First-principles data

| formula | symmetry | system | theory | result |
|---|---|---|---|---|
| Ca$_5$PdAg$_4$ | P4/mmm | +0.5% uniaxial strain parallel to [100] | rev-vdW-DF2 | density of states within about 0.2 eV of the Fermi level 0.601 states/eV per atom |
| NbTi$_2$SiC$_4$ | P3m1 | - | PBEsol | density of states within about 0.2 eV of the Fermi level 0.449 states/eV per atom |
| Co$_3$Zn | R$\bar{3}$m | - | optPBE-vdW | density of states within about 0.2 eV of the Fermi level 1.074 states/eV per atom; mean Fermi velocity 2.797 10⁵ m/s; spin polarisation near the Fermi level -64.09 %; largest spin moment on one atom 1.625 μB; magnetocrystalline anisotropy (positive for an easy axis) 0.056 meV/atom; magnetocrystalline anisotropy per volume (positive for an easy axis) 0.773 MJ/m³ |
| Mo3Al | Fm-3m | - | TM | density of states within about 0.2 eV of the Fermi level 0.835 states/eV per atom; mean Fermi velocity 4.444 10⁵ m/s |